| compound | space group | case | functional | result |
|---|---|---|---|---|
| CsZr14S12 | Cmmm | (001) surface | r2SCAN meta-GGA | γ_surf 0.25 J/m² |
| Ti9C2O4 | P-3c1 | - | r2SCAN meta-GGA | average volume per atom 11.3 A^3/atom |